Simulation summary

According to DFT-r2SCAN, Al5Pd2Sr in Immm, #71 has a formation enthalpy of -0.66 eV/atom.
At the DFT-r2SCAN level, CaLaY2Fe in P4/mmm shows a formation enthalpy of 0.18 eV/atom.
According to DFT-r2SCAN, Y2Sc3S6 in C2/m has a formation enthalpy of -2.27 eV/atom.
According to r2SCAN+rVV10, IrLaBa in P-3m1, #164 has a formation enthalpy of -0.45 eV/atom.
At the DFT-r2SCAN level, Pd5Cr in P-62m, #189 shows a formation enthalpy of -0.07 eV/atom.
According to r2SCAN+rVV10, C14H19NO5 in P1, #1 has a formation enthalpy of -0.32 eV/atom.
At the DFT-r2SCAN level, Y2IrPdSi4 in Amm2 shows a formation enthalpy of -0.93 eV/atom.
According to DFT-r2SCAN, CuPd2 in I4/mmm, #139 has a formation enthalpy of -0.08 eV/atom.
According to DFT-r2SCAN, Al6Ir5Mn in Cmmm, #65 has a formation enthalpy of -0.90 eV/atom.
According to r2SCAN+rVV10, YTbTl2S4 in P2/m, #10 has a formation enthalpy of -1.74 eV/atom.
At the DFT-r2SCAN level, Ca3SbO6 in C2/m, #12 shows a formation enthalpy of -2.51 eV/atom.
At the DFT-r2SCAN level, RhFe4V in F-43m, #216 shows a formation enthalpy of -0.04 eV/atom.